First-principles data

compound	space group	system	functional	remark	ΔE_sub [eV]
C2NZr6	P-31m	hafnium atom occupying a zirconium lattice site (HfZr), 1 in 18	r2SCAN+SOC	doubtful: it includes the strain energy of another functional's geometry	-0.07
Al2As3Ga2P	Amm2	tin atom occupying an aluminum lattice site (SnAl) (next to 2 As and 2 P), 1 in 8	HSE06	doubtful	2.20
BiCaPd6	P4/mmm	strontium atom occupying a calcium lattice site (SrCa), 1 in 4	HSE06	-	0.57
S7Sc5	C2/m	oxygen atom occupying a sulfur lattice site (OS) (site 4 of 4), 1 in 21	HSE06	doubtful: it includes the strain energy of another functional's geometry	-1.12
GeSi3	P-4m2	tin atom occupying a silicon lattice site (SnSi) (site 3 of 4), 1 in 24	HSE06	doubtful: it includes the strain energy of another functional's geometry	0.55
As2BaO8Pt	C2/m	bismuth atom occupying an arsenic lattice site (BiAs), 1 in 6	BLYP	doubtful: it includes the strain energy of another functional's geometry	2.36
CaPd2Ga3	P6/mmm	Y substituting for Ca, 1 in 6	PET-MAD-S 1.6 (machine-learned potential)	-	-0.55
Al4NiPt4Ru3	Cm	lead atom occupying a platinum lattice site (PbPt) (next to 3 Al and 5 Ru), 1 in 12	LDA	doubtful: it includes the strain energy of another functional's geometry	1.94
NbNi2Sn	Fm-3m	Ga substituting for Sn, 1 in 8	r2SCAN	-	-0.85
wurtz-stannite CCdTS	-	bismuth atom occupying a cadmium lattice site (BiCd), 1 in 4	HSE06	-	2.68
Ti2Rh	I4/mmm	Cu substituting for Ti, 1 in 18	rMS-RPBEl	doubtful: it includes the strain energy of another functional's geometry	1.50
InGa5Sb6	P2	Si substituting for Sb (next to 3 Ga and 1 In), 1 in 12	r2SCAN	doubtful	0.87
Hf2N4TiZr	P4mm	sulfur atom occupying a nitrogen lattice site (SN) (next to 1 Hf, 1 Ti and 4 Zr), 1 in 16	PET-OMat-S (machine-learned potential)	-	2.90
Ca2Pd3Sb4Ti	C222	phosphorus atom occupying an antimony lattice site (PSb) (site 1 of 3), 1 in 12	PET-OMat-S (machine-learned potential)	-	0.06
Zr4NbNi5Sn5	R3m	Al substituting for Sn (site 5 of 5), 1 in 15	PBEsol	-	0.31
N2Sc3Sn2Zr	P3m1	molybdenum atom occupying a zirconium lattice site (MoZr), 1 in 4	HSE06	-	2.46
beta′-Mg9Si5	-	gold atom occupying a silicon lattice site (AuSi) (site 3 of 3), 1 in 10	MACE-MPA-0 (machine-learned potential)	-	-1.29
chalcopyrite CdGeP2	I-42d	Se substituting for P, 1 in 16	PET-OMat-S (machine-learned potential)	-	-0.11
MoB	C2/c	Co substituting for Mo, 1 in 14	r2SCAN	-	1.32
Al2CS	P-4m2	tin atom occupying an aluminum lattice site (SnAl), 1 in 16	HSE06	doubtful: it includes the strain energy of another functional's geometry	2.64
GeSc5Te5	P-1	selenium atom occupying a tellurium lattice site (SeTe) (site 3 of 3), 1 in 15	r2SCAN	-	-0.76
antifluorite lithia	-	hydrogen atom occupying an oxygen lattice site (HO), 1 in 16	PBEsol	-	7.23
Se2TeZn3	P3m1	bromine atom occupying a selenium lattice site (BrSe) (site 1 of 2), 1 in 8	PET-OMat-S (machine-learned potential)	-	0.74
Ba2CaMg3	P4/mmm	hafnium atom occupying a calcium lattice site (HfCa), 1 in 4	r2SCAN+SOC	-	1.43